First-principles data

## YAl3O6 in R-3
HSE12s results
computed energy gap: 7.4 eV

## Sr2AuP in R3m
DFT-PBEsol results
remark: without LO-TO splitting
highest phonon wavenumber at q = 0 (without LO–TO splitting): 219 cm^-1

## Sr8RuPtO12 in R-3
MACE-MPA-0 (machine-learned potential) results
elastic stiffness coefficient c44: 44.15 GPa
ν_H: 0.292
longitudinal wave velocity of the polycrystalline aggregate: 5.091 km/s
v_t (polycrystal): 2.761 km/s
Debye temperature Θ_D from the average sound velocity: 369.4 K

## NiCrSb2 in P63/mmc, on the lattice of NiWSb2
LDA+SOC results
electronic density of states near the Fermi level (within about 0.2 eV): 0.821 states/eV per atom
largest atomic spin magnetic moment: 2.494 μB
highest atom-resolved orbital moment m_L in absolute value: 0.003 μB